Calculations on Si on Ga's site next to a vacancy of Ga in zinc-blende GaAs (F-43m) (charge 0, spin 1, about C1 symmetry, nucleus: As with 4 Ga at 2.45 to 2.48 Å, 4.02 Å from the atom with the most spin) with DD-PBE0 on HSE06 geometries (remark: the ground state is unsure; the isotropic part lacks core polarization) yield a ⁷⁵As isotropic hyperfine coupling constant a_iso of 11.0 MHz and an axial hyperfine interaction parameter b for ⁷⁵As (where A∥ = a + 2b) of 8.50 MHz.

Calculations on the As(N)–As(N) pair in α-gallium(III) nitride (charge +1, spin 1/2, about Cs symmetry, nucleus: As with 4 Ga at 2.28 to 2.34 Å, part of the defect and with the most spin, mean of 2 alike) with r²SCAN on HSE06 geometries (remark: the isotropic part lacks core polarization; in a test radical the isotropic part was over 25% off the all-electron value) yield a ⁷⁵As isotropic hyperfine coupling constant a_iso of 150 MHz and an axial hyperfine interaction parameter b for ⁷⁵As (where A∥ = a + 2b) of 111 MHz.